Q: What does transition-state theory on optB88-vdW//r2SCAN+rVV10 (no better than guessing on published processes) give for the initial uptake of MoCl5 after the inhibitor trichloro(propyl)silane (100 Pa; a layer with a one-molecule gap in each cell wherever it stays) on clean molybdenum (110) versus OH-terminated amorphous SiO$_2$ (4.1 OH/nm²) (precursor supplied at 10 Pa) (remark: r2SCAN+rVV10 missed its lab check on sticking probabilities; first steps on ideal surfaces, not a film's selectivity; one patch of a glass that a learned potential made; the slab has a lower form; this approach missed its lab check on selectivity; uptake on Mo(110) may be too high; uptake on SiO2 may be too low)?
A: The log10 of the uptake rate on Mo(110) over that on SiO2 (250 °C) is 0.0 and the log10 of the uptake rate on Mo(110) over that on SiO2 (400 °C) is 0.4.